ωB97M-V/SMD//B3LYP-D4 gives the H2O2 + Si(GeH3)3(SiH2OH) reaction yielding H2O + Si(GeH3)3(OSiH2OH) in water (pure water as a continuum only, non-dissociated solutes at 1 mol/L) (remark: checked against only a few measurements) a Gibbs free energy of reaction at 25 °C of -503.6 kJ mol⁻¹ and an electronic reaction energy ΔE of -519.6 kJ mol⁻¹.
r²SCAN on r²SCAN+rVV10 geometries predicts that an O atom (in C5H13AlO; bonded to C and Al, and to Si of the surface) of reacted AlMe2(OiPr) (inserted into a surface Si-O bond) on SiO2 (amorphous, dried, strained and exposed Si, free OH: 1.4/nm²) (adsorbed at an areal density of 0.69/nm²) (remark: one small patch, and a learned potential made the glass; the surface is metastable, as it has a lower form; other products may be lower) has a ground-state Bader charge of O of -1.43 e, a Bader charge of O with the core hole (hole charge included) of -0.84 e and an increase in the adsorbate's Bader electron population with the core hole (an overestimate of the charge transfer) of 0.16.
RPBE predicts that O trapped at a vacancy in Co (space group Fm-3m) (ferromagnetic, O next to 5 Co) (remark: rough, from a coarse k-mesh) has a relaxation volume ΔV_rel of 3.7 Å³.
harmonic transition-state theory on r²SCAN+rVV10//rev-vdW-DF2 gives O atom transfer from adsorbed HCO to the Al-terminated RuAl(100) surface, leaving CH* (remark: the same calculation in rev-vdW-DF2 missed its lab check on barriers) a log10 of the rate constant of the forward reaction in s⁻¹ at 200 °C of 8.3, a log10 of the rate constant of the forward reaction in s⁻¹ at 300 °C of 9.2, a log10 of the rate constant of the forward reaction in s⁻¹ at 400 °C of 9.8 and a log₁₀(k_−1/s⁻¹), reverse step, per site with θ = 1 for each reacting adsorbate, T = 300 °C of 3.2.
r²SCAN with semicore states gives an O atom (bonded to 4 In at 2.14 to 2.28 Å) in a-In-Zn-O (cation ratio In:Zn = 5:1) (melt-quench model no. 2, without defects) (remark: such values missed their lab check; a learned potential made the glass) a ¹⁷O quadrupole coupling C_Q (eQV_zz/h) of -2.81 MHz.
r²SCAN on HSE06 geometries predicts that a Rh_Ga center in IGZO (InGaZnO4) (space group P2/m, #10) (Ga and Zn ordered in rows, charge +1, spin 1/2, about Cs symmetry, nucleus: O with 1 Rh at 1.99 Å and 3 In at 2.22 to 2.28 Å, 1.99 Å from the atom with the most spin) has a ¹⁷O NQCC of -4.23 MHz and a N↑ − N↓ in the atom's Voronoi cell of 0.003 electrons.
ωB97M-V without VV10//ωB97X-D3(BJ) predicts that gaseous InMe2(OPh) (name: dimethyl(phenoxo)indium) has an electric dipole moment of 3.55 D.
HSE06 on r²SCAN+rVV10 geometries predicts that polar orthorhombic (Pca21) Hf0.5Zr0.5O2 with Al on 6.25% of the cation sites and compensating vacancies on 1.56% of the O sites ((111) film at +2% biaxial strain, one quasi-random Hf15Zr15Al2O63 cell, lowest unconstrained path found for polarization reversal in 32 formula units) (remark: not checked against measurements) has an activation barrier for ferroelectric switching of 25.1 meV per formula unit.
optB88-vdW//rev-vdW-DF2 gives CO adlayer on the Hf/N-terminated HfN(100) surface (slab cell with a surface area of 1.03 nm²) (remark: not checked against measurements) an E_ads per adsorbate at 11.7 nm⁻² (average, negative = bound) of -1.02 eV, an E_ads per adsorbate at 13.6 nm⁻² (average, negative = bound) of -0.87 eV and an E_ads per adsorbate at 14.6 nm⁻² (average, negative = bound) of -0.79 eV.
rev-vdW-DF2 predicts that the band of the Si-N stretch of NH bonded to Hf and Si (one mode per cell) at the reacting site after the step N-H* + HfCl4 → N-HfCl3* + HCl on Si(100)-(2×1), with one NH2 and one H on each dimer, and every NH2 on the same side of the row (1.2 nm² cell) (remark: the product may have lower forms) has a mean bond length ⟨r⟩ of the stretching bonds of 1.747 Å.
HISS predicts that Cl interstitial in amorphous In-Ga-Zn-O (In:Ga:Zn = 2:3:1) (EF = E_CBM, μ = ½E(Cl2)) (remark: a learned potential made the glass; not checked against measurements) has a root-mean-square deviation of the formation energy from its site average, charge -1 of 0.53 eV.
r²SCAN+rVV10 predicts that the reaction [C2H5S]* + Mo(CO)6 → [C2H5S]Mo(CO)5* + CO at a full inhibitor layer of ethanethiol (bound by EtSH → C2H5S* + ½ H2; 5.9 per nm²) on clean (110) facet of Mo (in-plane cell area 1.54 nm²) (remark: not checked against measurements; from a constrained structure, not a true saddle) has an apparent activation energy relative to the separated reactants of 3.91 eV and an activation energy from the adsorbed state of 4.37 eV.
a collision-limit estimate on ωB97M(2)//PBE0-D3(BJ) predicts that the gas-phase reaction Ni(CO)3(N2) → Ni(CO)3 + N2 (remark: not checked against measurements) has a log10 of the upper limit to the high-pressure-limit rate constant (s⁻¹) at 200 °C of 9.2, a log10 of the upper limit to the high-pressure-limit rate constant (s⁻¹) at 300 °C of 10.5 and a log10 of the upper limit to the high-pressure-limit rate constant (s⁻¹) at 400 °C of 11.5.
B2GP-PLYP-D3(BJ)//ωB97X-D3(BJ) gives the gas-phase dissociative ionization e⁻ + SnH(NMe2)2 → SnH(NMe2) + NMe2⁺ + 2 e⁻ (remark: not checked against measurements; a ground state's spin is unsure; the ion is taken intact, though it has a lower isomer) a thermodynamic threshold energy at 0 K of 9.78 eV.
ωB97M-V/SMD//B3LYP-D4 gives the aqueous cleavage of the As-O bond of As(OH)2-OAs(OH)2 (a cluster model of the native oxide of a III-V compound of As) by HF (extra explicit H2O: 3, etchant: 1 mol/L, pathway: direct, no adduct) (remark: this method missed its lab check) a Gibbs free energy of association of the separated reactants into the reactant complex at 25 °C of 21.5 kJ mol⁻¹, a G_rel of the TS (As–F formation + As–O scission + 4 H transfers, 25 °C, zero at isolated reactants) of 75.4 kJ mol⁻¹ and a relative free energy of the product complex (PC) at 25 °C, with the sum of the isolated reactants set to zero of 8.5 kJ mol⁻¹.
r²SCAN molecular dynamics gives one impact of a neutral 8 eV He atom on W(100) without adsorbates (incident along the normal, on a line that passes 1.27 Å from W at the top and 1.01 Å from W 1.5 Å below the top, slab at 0 K) (remark: not checked against measurements; the error in the total energy is over a tenth of the energy lost; one trajectory, not a mean) an outgoing kinetic energy of the scattered helium projectile of 7.53 eV and a percentage of initial kinetic energy retained by the reflected helium of 94.2 %.
DD-PBE0 predicts that the self-trapped-hole peroxide state (q = +2) in amorphous Ga2O3 (on atoms within a few Å of an O site at the top of the valence band, originally bonded to Ga at 1.84 Å, Ga at 1.90 Å) (remark: a learned potential made the glass; not checked against measurements, and a related check on crystals missed; a single hole may be bound too weakly; one site in one model; includes a lasting rearrangement of the glass) has an effective correlation energy U of 0.02 eV.
r²SCAN+rVV10 predicts that a substrate-free Hf0.5Zr0.5O2 film 5 cation layers thick, cut parallel to the (211) plane of the antipolar Pbca crystal (indices defined for lattice constants 10.0, 5.2, 5.1 Å, hafnium and zirconium occupying alternate planes, nothing adsorbed) (remark: not checked against measurements; the k-mesh can miss a band edge) has a depth of the bulk conduction band minimum below the higher of the two surface vacuum levels of 3.04 eV and an EA (bulk band edge, lower-vacuum-level surface) of 2.99 eV.
B3LYP-D4/C-PCM predicts that the aqueous cleavage of the Si-Si bond of SiH3-SiH3 (a cluster model of silicon) by water (helped by ethylenediamine) (extra explicit waters: 3, etchant: 1 M, mechanism: associative) (remark: this method missed its lab check) has a free energy rise between the two structures that determine the ωB97M-V barrier (25 °C) of 75.2 kJ mol⁻¹.
r²SCAN+rVV10 gives La,Y-codoped polar orthorhombic (Pca2_1) Hf0.5Zr0.5O2 with La on 6.25% and Y on 6.25% of the cation sites and compensating vacancies on 3.12% of the O sites (0 GPa, one Hf14Zr14La2Y2O62 quasirandom supercell, spatially uniform +P to −P switching, cross-plane oxygen motion through Pbcm) a V‡ per cation site of 34.09 Å³ and a calculated band-gap energy (at the transition state) of 3.76 eV.
optB88-vdW//rev-vdW-DF2 gives the reaction TiCp2* + H* → Ti(Cp)* + CpH* on Si-terminated C54-TiSi2(111) (remark: the same calculation in rev-vdW-DF2 missed its lab check; the saddle is only one stage's, and another may be higher; DFT didn't follow the whole path) a transition-state energy relative to the separately adsorbed reactants of 1.43 eV.
HSE06 (relaxed in HSE06) gives self-trapped holes (a peroxide at charge +2) in amorphous In-Zn oxide (In:Zn = 1:2) (on atoms within a few Å of an O site at the top of the valence band, originally bonded to Zn at 1.91 Å, Zn at 2.00 Å, In at 2.11 Å, Zn at 2.40 Å) (remark: a learned potential made the glass; not checked against measurements, and a related check on crystals missed; one site in one model) an effective correlation energy U of -0.44 eV.
r²SCAN-D4//ωB97X-D3(BJ) gives gaseous InCl(OH2) (name: aquachloroindium) (remark: not checked against measurements) an IP_vert of 9.02 eV, an adiabatic ionisation energy of 8.46 eV, a vertical EA of 0.23 eV, an adiabatic electron affinity (optimised anion fragmented but still loosely held together) of 0.61 eV and a vertical detachment energy of the anion (weakly bound fragments) of 1.06 eV.
RPBE//r²SCAN+rVV10 predicts that the reaction H* + H* → H2(g) (recombinative desorption) at neighbouring atoms of two dimers in one row (Si-H and Si-H) on Si(001)-(2×1):H with a single Sb atom directly beneath the reaction site (in-plane supercell area 2.36 nm²) (remark: not checked against measurements; its electronic state is in doubt) has a reaction energy to the separated products of 0.96 eV, a reaction energy to the adsorbed products, before desorption of 0.98 eV and an E_des (product) of -0.03 eV.